Computed values

At the PBEsol ΔSCF on r²SCAN+rVV10 geometries level, a surface W atom (bonded to 10 W, and to 3 C of the adsorbate; 0.1 Å above the adsorbate-free surface's top heavy atom) beside intact adsorbed benzaldehyde on bare (110)-oriented tungsten surface (coverage 0.88 per nm²) (remark: its lab check passed, but had no case like this) shows a W 4f7/2 BE (vs. E<sub>F</sub>, one-point calibration to experiment) of 31.27 eV and a XPS chemical shift of W 4f7/2 from the substrate component of -0.12 eV.

At the PBEsol ΔSCF on r²SCAN+rVV10 geometries level, a W atom (bonded to 5 Cl, and to 2 Mo of the surface) of intact adsorbed WCl5 on bare (110)-oriented molybdenum surface (coverage 0.89 per nm²) (remark: its lab check passed, but had no case like this; its calibration, in a metal, may not carry over; at best metastable, as a reacted form is lower; less sure for a transition metal in a compound) shows a W 4f7/2 BE (vs. E<sub>F</sub>, one-point calibration to experiment) of 31.66 eV.

According to r²SCAN ΔSCF on r²SCAN+rVV10 geometries, a W atom (bonded to 6 F, and to Co of the surface) of intact adsorbed WF6 on bare (0001)-oriented cobalt surface (coverage 1.19 per nm²) (remark: its lab check passed, but had no case like this; partly dissociated, with a bond stretched by over 18%; its calibration, in a metal, may not carry over; about the mean of a spin-split line; less sure for a transition metal in a compound) has a W 4f7/2 BE (vs. E<sub>F</sub>, one-point calibration to experiment) of 33.80 eV.

At the PBEsol ΔSCF on r²SCAN+rVV10 geometries level, a W atom (in F5W; bonded to 5 F, and to N of the surface) of the adsorbed product of the step WF6 → WF5* + F* on TiN(100) (clean surface) (coverage 0.86 per nm²) (remark: its lab check passed, but had no case like this; the program warned about the relaxation's electronic state; its calibration, in a metal, may not carry over; the product may have lower forms; about the mean of a spin-split line; less sure for a transition metal in a compound) shows a W 4f7/2 BE (vs. E<sub>F</sub>, one-point calibration to experiment) of 32.86 eV.